Computed values

* K2Ag2ThS4 (space group C2/m): HSE06 computed band-gap energy 2.39 eV
* Na2CdS2 (space group P3m1): PET-OMAD-S (machine-learned potential) formation energy from the elements -0.89 eV per atom
* tetragonal Cr₂IrAu₅ (space group #139): r2SCAN+rVV10 D(E) averaged from about 0.2 eV below to about 0.2 eV above E_F 0.526 states/eV per atom, spin polarisation in the vicinity of the Fermi level 68.56 %, maximum local spin moment 3.799 Bohr magnetons
* L11 PtCu (space group R-3m), +1.5% biaxial strain in the (11-20) plane: MEAM (force field) energy relative to the unstrained structure 4.866 meV atom⁻¹, half-trace of the in-plane stress tensor (compression negative) 3.728 GPa